Calculations on near-interface O interstitial in the m-HfO₂(001)/a-SiO₂ stack (2.1 Å into the monoclinic HfO2 from interface 1, bonded to 1 O at charge +2, bonded to 1 Hf + 2 Si at charge -2, Fermi level at the VBM of monoclinic HfO2, against O2 molecules) with HISS (remark: one site in one model; its depth differs with its charge; not checked against measurements) yield a ΔH_f (q = +1) of -1.00 eV.
Calculations on the reaction Zr* + DME(g) → Zr(DME)* (DME = 1,2-dimethoxyethane) at the added Zr atom (originally bonded to 6 F) on β-ZrF₄(100) bearing one additional ZrF₄ unit (1.54 nm² supercell) with rev-vdW-DF2//r2SCAN+rVV10 (remark: not checked against measurements) yield a reaction energy of ligand uptake of -1.93 eV.
With r2SCAN+rVV10//rev-vdW-DF2, we obtain for Rh(CH₂CHCH₂)(CO)₂_ads → Rh(CO)₂_ads + CH₂CHCH₂_ads on the Rh(211) slab (areal density of preadsorbed CH₂CHCH₂ = 1.9 nm⁻²) (supercell area of 1.07 nm²) (remark: the same calculation in rev-vdW-DF2 missed its lab check on clean surfaces' barriers; the layer rearranges into a higher form than its reference, and a lower one may exist; the slab's lower magnetic state isn't used) a forward activation barrier from the adsorbed reactant of 0.06 eV and a transition-state energy relative to the gas-phase reactant of -4.02 eV.
With r2SCAN, we obtain for interstitial Y in amorphous W₂C (initially placed in the largest voids and relaxed, averaged over sites) (remark: this method missed its lab check; a learned potential made the glass; other atoms move most in some hops; single hops understate the barrier to diffusion) a lowest barrier for a single hop of 3.14 eV and an E_sol at the saddle point of the easiest hop, referenced to bulk Y of 3.43 eV.
With RPBE on r2SCAN geometries, we obtain for Bi diffusion by exchange with a vacancy in Al₃Nb [I4/mmm] (Al-site substitutional–vacancy pair, vacancy also on the Al site) (remark: the same calculation in r2SCAN missed its lab check) a diffusion activation energy at constant vacancy concentration of 0.24 eV.
Calculations on Zn_4 cluster on TiN(111) with F at 100% of the next-layer N sites (most stable three-dimensional or standing geometry) with r2SCAN+rVV10 (remark: an idealized termination) yield a shortest intracluster Zn–Zn distance of 2.60 Å, a shortest bond length to surface F of 3.39 Å, a net Bader charge of the cluster of 0.10 e, a cluster net spin magnetic moment from Hirshfeld analysis of 0.0 μB and an adhesion energy relative to the free cluster frozen in its supported geometry (positive = bound) of 0.37 eV.
With r2SCAN, we obtain for a defect pair of F at an interstitial site and substitutional In (Fᵢ–In_Ge) in Ge (at the measured lattice, charge 0, C1 but nearly Cs symmetry, local vibrational mode: the highest of 2, mainly a stretch of Ge-F) (remark: the cell may be too small) a harmonic vibrational wavenumber of 549 1/cm and a harmonic mode frequency ω (64-site supercell, Brillouin zone sampled at one point) of 544 1/cm.
Calculations on the Y_Hf substitutional defect in the Mo(110)/m-HfO₂(010)/Mo(110) heterostructure (mixed Mo/O site (1 Mo, 5 O), 2.6 Å from the electrode's outermost plane at interface 1, 9.4×10¹³ cm⁻²) with LAK (remark: one site in one model; not checked against measurements) yield a formation energy at the electrode Fermi energy with respect to hexagonal close-packed Y and Hf of -0.26 eV.
With HSE06, we obtain for a defect pair of a Si-site vacancy and a substitutional vanadium impurity at the Si site in 4H-SiC (4H polytype, charge -2, spin 1/2, on the hexagonal site of Si and the quasi-cubic site of Si, about C1 symmetry, nucleus: Si with 4 C at 1.82 to 1.91 Å, 1.82 Å from the atom with the most spin) (remark: the ground state is unsure) an atomic spin population (Voronoi partitioning) of 0.007 electrons, a PAW-sphere s spin population of the atom of -0.003 electrons, a p-projected spin magnetization within the atom's PAW sphere of -0.007 electrons and a d contribution to the site's PAW-sphere spin magnetisation of 0.010 electrons.
With PBEsol, we obtain for Y/Cl co-substituted polar orthorhombic ZrO₂, Y at 6.25% of the cation sublattice and Cl at 3.12% of the anion sublattice (0 GPa, Zr₃₀Y₂O₆₂Cl₂ quasirandom supercell, single configuration, single domain, 1-axis on the long axis, 3-axis on the polarization vector as defined from cubic fluorite) (remark: not checked against measurements) a stiffness coefficient C11 of 343 GPa, a stiffness coefficient C22 of 338 GPa, a stiffness coefficient C33 of 325 GPa, a stiffness coefficient C23 of 112 GPa, a stiffness coefficient C13 of 100 GPa and a stiffness coefficient C12 of 137 GPa.
With ωB97X-D3(BJ), we obtain for gaseous SbCl3(NMe3)⁻ (doublet, anion of: trichloro(trimethylamine)antimony) a shortest Sb–Cl bond length (central atom to ligand) of 2.430 Å, a longest Sb–Cl distance from the central atom to a ligand of 2.637 Å, a r(Sb-N) of 2.853 Å, a narrowest Cl–Sb–Cl angle of 94 °, a max. bond angle Cl-Sb-Cl of 170 ° and a smallest Cl–Sb–N valence angle of 83 °.
Calculations on a substitutional Zn impurity at the Y site (Zn_Y) in C-type Y₂O₃ (6-coordinate Y site, mean Y–O bond length 2.28 Å, spin-only moments 1 μB (charge -2) and 0 μB (charge -3)) with HISS (remark: it has rearranged away from the named sites; one charge is never the lowest (negative U); the host also self-traps holes; such values missed their lab check) yield a vertical photoluminescence energy for hole capture at charge -3 of 4.35 eV.
With r2SCAN, we obtain for Inᵢ migration in AlAs (path: the lowest for long-range travel, charge +3) (remark: a rival form or path lies close; not checked against measurements) a lowest principal value of the elastic dipole difference, saddle point minus orientation-averaged ground state (positive = expansive) of -4.5 eV, a ΔP_2 (ΔP_1 ≤ ΔP_2 ≤ ΔP_3), principal values of the saddle-point elastic dipole minus the orientation-averaged ground-state dipole, positive = expansive of -1.8 eV and a maximum eigenvalue of the elastic dipole difference P_saddle − ⟨P_gs⟩, with ⟨ ⟩ the average over orientations (positive = expansive) of 3.7 eV.
With r2SCAN with semicore states, we obtain for a Ga atom (bonded to 4 O at 1.80 to 1.84 Å) in non-crystalline In–Ga–Zn oxide with [In]:[Ga]:[Zn] = 1:1:4 (pristine structure from quench run 5) (remark: such values missed their lab check; a learned potential made the glass) a C_Q (e²qQ/h) of ⁷¹Ga of -13.7 MHz.
With r2SCAN molecular dynamics, we obtain for one impact of a neutral 25 eV Ar atom on Si(100)-(2×1), with one H on each dimer atom, after adding 2.5 HCl per nm² (perpendicular impact on a slab at 0 K, lateral offsets of 0.89 Å from H lying 0.8 Å below the uppermost host atom and 0.40 Å from Si lying 2.1 Å below it, depth negative above that atom) (remark: one trajectory, not a mean) a projectile depth d(t = 1.2 fs) of -2.11 Å, a projectile depth d(t = 7.1 fs) of -1.46 Å, a projectile depth d(t = 13.1 fs) of -0.81 Å, a projectile depth d(t = 19 fs) of -0.18 Å, a projectile depth d(t = 25.6 fs) of 0.46 Å and a projectile depth d(t = 31.2 fs) of 0.91 Å.
With r2SCAN, we obtain for B on Ge's site next to a vacancy of Si in zinc-blende SiGe [F-43m] (an ordered alloy, charge 0, C3v symmetry, local vibrational mode: the 3rd highest of 3, 2-fold degenerate, in a phonon gap) (remark: its lab check passed, but had no case like this; a nearby empty level may soften the modes too much; may depend on the cell's size and k-points) a harmonic vibrational wavenumber of 274 1/cm and a harmonic vibrational frequency with the defect's ¹¹B replaced by ¹⁰B of 276 1/cm.
With transition-state theory with Eckart tunneling on ωB97M-V//ωB97X-D3(BJ), we obtain for the gas-phase ligand exchange Rh(EtCp)(CO)2 + AlCl3 → RhCl(CO)2 + Al(EtCp)Cl2 (remark: not checked against measurements; in ωB97M-V at 300 °C it's limited by the products' separation, so only an upper bound) a log₁₀ reaction probability per collision (100 °C, high-pressure limit) of -19.4, a log₁₀ reaction probability per collision (200 °C, high-pressure limit) of -15.1, a log₁₀ reaction probability per collision (300 °C, high-pressure limit) of -12.3 and a log₁₀ reaction probability per collision (400 °C, high-pressure limit) of -10.3.
With B2GP-PLYP-D3(BJ)//ωB97X-D3(BJ), we obtain for the gas-phase dissociation Ti(CH2Ph)Cl3 → Ti(CH2Ph)Cl2 + Cl (remark: not checked against measurements) a bond strength (BDE, 0 K) of 4.01 eV.
With rev-vdW-DF2//r2SCAN+rVV10, we obtain for the etch step *AsH2 + *AsH → *As + AsH3(g) (AsH3 forming from AsH2 and a neighbouring AsH; once the site has reacted with 3 HCl) on clean GaAs(110) (cell area 1.35 nm²) (remark: not checked against measurements; the initial surface may have a lower form) an activation barrier of 1.42 eV.
Calculations on an O dangling bond (backed by two Al) near the interface of amorphous Al2O3 on monolayer MoS2 (1.6 Å into the amorphous Al2O3 from interface 1, total charge 0, reaction: O-H + H′2 → O-H′ + HH′) with HSE06+D3(BJ) (remark: one path at one site in one model; an end point may not be fully relaxed; not checked against measurements) yield a reverse energy barrier of 1.57 eV.
With HSE06, we obtain for a defect pair of an O-on-N antisite defect and a substitutional Al impurity at the Si site (O_N–Al_Si) in Si₂N₂O [Cmc2₁] (charge +1, spin 1/2, about C1 symmetry, nucleus: O with 2 Si at 1.61 to 1.64 Å, 2.72 Å from the atom with the most spin) a ¹⁷O A-tensor eigenvalue of smallest magnitude of 2.10 MHz, a ¹⁷O A-tensor eigenvalue of intermediate magnitude of 2.22 MHz, a ¹⁷O HFC principal value A_ii (greatest in magnitude) of -14.6 MHz and a core-polarisation term of the isotropic ¹⁷O HFCC of 4.45 MHz.
Calculations on an isolated Mg adatom at a close-packed step edge of Ag(100) with transition-state theory on RPBE with r2SCAN+rVV10's prefactor (remark: the same calculation in r2SCAN+rVV10 missed its lab check on barriers; the prefactor is assumed, and may be tenfold off) yield an exchange rate per path for step descent at 25 °C of 5.7e+08 s⁻¹, an exchange rate per path for step descent at 100 °C of 3.5e+09 s⁻¹, an exchange rate per path for step descent at 250 °C of 2.8e+10 s⁻¹ and an exchange rate per path for step descent at 400 °C of 8.7e+10 s⁻¹.
With r2SCAN ΔSCF on r2SCAN+rVV10 geometries, we obtain for a Cl atom (bonded to 3 Co of the surface; one of 2 alike) of reacted WCl6 (split into Cl4W (on Co) and 2 × Cl (on Co)) on bare Co(0001) surface (adsorbed at an areal density of 1.19/nm²) (remark: not checked against measurements; other products may be lower) a Cl 2p3/2 binding energy shift relative to Cl bonded to W in gas-phase WCl₆ (work function of the adsorbate-free surface added) of -2.11 eV, a Cl 2p3/2 BE shift, initial-state part (adsorbate-free surface WF added, reference: Cl bonded to W in gas-phase WCl₆) of 0.12 eV and a Cl 2p3/2 BE shift due to final-state effects, referenced to Cl bound to W in WCl₆ vapor (WF of the adsorbate-free surface added to the BE) of -2.23 eV.
Calculations on Li diffusion by exchange with a vacancy in Au [Fm-3m] (Au-site substitutional–vacancy pair, vacancy also on the Au site) with PBEsol on r2SCAN geometries (remark: not checked against measurements) yield a migration energy for three-dimensional diffusion of 0.71 eV, an E_saddle,max (solute hops) − E_min (solute–vacancy pair) of 0.41 eV and an E_b(solute–vacancy), with E_b > 0 for attraction of -0.02 eV.